[HSE06 + SOC] orthorhombic antimony selenide: n_i at 600 K = 4.6e+14 cm^-3
[r2SCAN+rVV10] Pnma Ni2Si(101) on P63/mmc Mg3BN3(10-12) (remark: this method failed a lab check: work of separation): work of separation (WoS) = 1.87 J/m²
[r²SCAN] IrCuGaAl (space group Cmme): principal EFG component V_zz at the Ir site = -2.48 ×10²¹ V/m², electric field gradient asymmetry η at the iridium nucleus = 0.16, size of the Ir NMR quadrupolar coupling C_Q = 48.9 MHz, max. NQR freq. (Ir) = 24.6 MHz
[r2SCAN + SOC] Ta7Cu3O19 (space group #176) (remark: The undoped crystal's own electrons and holes change the coefficient by 10 μV/K or more up to 10¹⁸ per cm³ at 900 K, and the second set's often at heavier doping and lower temperature too. Those values hang on the gap, and on giving electrons and holes the same relaxation time. r2SCAN usually makes a gap too narrow. In the DFT code and without spin-orbit coupling, HSE06 gives these bands a gap of 2.45 eV): 600 K conductivity-to-relaxation-time ratio (undoped) = 2.6e-05 ×10¹⁸ per Ω m s
[r2SCAN+U] MgFeP4O12 (space group C2/c), at 300 K: lattice thermal conductivity = 2.6 W/(m K), κ_L (isotopically pure) = 2.6 W/(m K), lattice thermal conductivity at a grain size of 100 nm = 2.1 W/(m K), phonon thermal diffusivity = 1.2 mm²/s, anharmonic linewidth/frequency (heat-capacity-weighted, %) = 1.9
[r²SCAN] Mg2Ir5ZnB2 (space group P4/mbm): minimum unscreened plasma energy over polarizations = 4.09 eV, lowest plasmon energy = 22.07 eV
[r²SCAN] NiRh6Ga5 (space group Immm): mean Bader atomic volume of nickel = 10.6 Å3, mean Bader atomic volume of rhodium = 16.0 Å3, mean Bader atomic volume of gallium = 10.7 Å3
[r²SCAN] Mo49W20Hf18Al13 metallic glass (remark: a learned potential made the glass): E-modulus = 132.505 GPa
[r2SCAN+rVV10 with HSE06 band edges] Cmc21 Bi2SiO5(110) on P-43m Cu3NbS4(110) (remark: this method missed its lab check): CBM of Bi2SiO5 relative to Cu3NbS4 = -0.03 eV
[r²SCAN] Ir2TaHfLa (space group #119): principal EFG component V_zz at the Hf site = 27.8 ×10²¹ V/m²
[r2SCAN+rVV10] UPb3Na2Se6 (space group #12): formation energy relative to the convex hull = 13 meV/atom
[r²SCAN] Os2ZnSr6O12 (space group #12): principal EFG component V_zz at the Os site = 2.74 ×10²¹ V/m², electric field gradient asymmetry η at the osmium nucleus = 0.30